At the rev-vdW-DF2 level, TiCl3 in R-3c shows a net magnetic moment μ of 0.2 μ_B/atom.
At the r²SCAN+rVV10 level, Fe(OH)F in P-3m1 shows an E_f of -1.6 eV per atom.
At the PBE level, LaOsIrSi2 in I-4m2 shows a density of 10.70 g/cm3, an energy relative to competing phases of -23 meV/atom, an E_coh of 6.70 eV per atom and a DOS at the Fermi level of 0.47 per eV per atom.
According to HSE06, Ti(HF2)F2 in C2/m has a calculated electronic band gap of 2.0 eV.
According to PBE, NaCeSe2 in R-3m has a net magnetic moment μ of 0.2 μ_B/atom.
At the r²SCAN level, Li2PS3 in P-31m shows a B_0 of 40 GPa.
According to PBE, LiMnTe2 in I-42d has a V/N of 30 Å³/atom.
According to r²SCAN, Sr2GeTcO6 in P63/mmc has a calculated electronic band gap of 1.8 eV.
At the r²SCAN+U level, Hg2V3F12 in C2/m shows an E_f of -2.7 eV per atom.
According to PBE, CeScS2 in P-3m1 has a maximum on-site magnetic moment of 0.87 μB, a net magnetization of 0.16 T, a magnitude of the spin polarisation P at the Fermi energy of 57 % and an energy change from FM to the most stable non-FM ordering of 1 meV per magnetic atom.
At the a learned potential, harmonic, on a structure that the potential relaxed and DFT didn't level, K2FeO3 in P21/c (element: K) shows a frequency of the softest zone-centre optic mode with a machine-learning interatomic potential (negative when imaginary) of 57 cm⁻¹, a MLIP highest zone-center phonon frequency without the non-analytical correction of 698 cm⁻¹, a lowest vibrational wavenumber among modes that double the unit cell (machine-learned force field, negative when imaginary) of 30 cm⁻¹, an imaginary soft-mode frequency from an ML potential (most negative value, 0 if none) of 0 cm⁻¹, a MLIP maximum phonon frequency of 700 cm⁻¹ and a MLIP-predicted mean phonon wavenumber of 291 cm⁻¹.
At the r²SCAN level, MnFe6InH2 in Fm-3m shows a calculated electronic band gap of 0.0 eV.